Simulation summary

Compound  Case  Method  Remark  Quadrupole coupling C_Q of ¹⁷O [MHz]  Field-gradient asymmetry η
InGaZnO4 (amorphous, quench rate = 270 K/ps)  O atom (bonded to 3 In; 2.48 Å from the defect) at an O vacancy holding two H (charge +2; as one H on metal and a hydroxyl; the missing O was bonded to 2 In and 1 Ga; nearest metals Ga at 1.8 Å, In at 2.4 Å, Zn at 2.9 Å, In at 3.0 Å and In at 3.7 Å)  DFT (r2SCAN)  such values missed their lab check; a learned potential made the glass  5.23  0.10